Calculated properties

## lithium copper iodide LiCu₃I₄ [Pnma]
HSE06+D3 results
theoretical E_gap: 3.2 eV